First-principles data

[PBEsol] Ti2CN in P4/mmm, No. 123, [100] axis strained uniaxially by -0.8%: average DOS within approximately ±0.2 eV of the Fermi level = 0.306 states/eV per atom, average Fermi velocity = 6.123 10⁵ m/s, strain energy E_s = 0.986 meV atom⁻¹, uniaxial stress σ (positive in tension) = -4.064 GPa